{"formula": "BiSbTe3", "case": "sheet", "xc": "r2SCAN+D3(BJ)", "remark": "doubtful", "ionization energy [eV]": 5.40}